When Yb on Al's site in amorphous AlN (mean over sites) is calculated with HSE06 hybrid DFT (remark: this method failed its lab check in oxides; a learned potential made the glass), the acceptor ionization energy (0/−1) is 2.94 eV and the (0/−1) level's depth below the conduction band minimum is 0.57 eV. When a substitutional magnesium impurity at the gallium site (Mg_{Ga}) in O0.6Ga0.4 glass (site-averaged) is calculated with r2SCAN meta-GGA (remark: the same calculation in HSE06 failed its lab check; a learned potential made the glass), the acceptor ionization energy (0/−1) is 0.30 eV.